First-principles data

[r2SCAN meta-GGA] Pt2PdSn6 (space group P-3m1), (10-10) surface, 15.7 Å film: work function = 4.46 eV
[vdW-DF2] Zr5MoRh4 (space group P4/mmm, tetragonal), (110) face, 7.0 Å thin film: work function = 3.81 eV
[DFT-LDA] SnGe2Te3 (space group P3m1, trigonal), free-standing 2D crystal, layer number N = 1 (remark: doubtful): work function = 3.99 eV
[DFT (PBEsol)] NbPtGe (space group Pnma), (001) surface, 3.7 Å film: work function = 4.27 eV